PBEsol on rescaled r2SCAN geometries gives the Ru_Cu + C_i defect complex in copper (Fm3̄m) (108-site supercell, pair separation 1.84 Å, 4 common host neighbors, C coordinated by 5 Cu) (remark: not checked against measurements) an E_bind (> 0 attractive, < 0 repulsive) of 1.007 eV.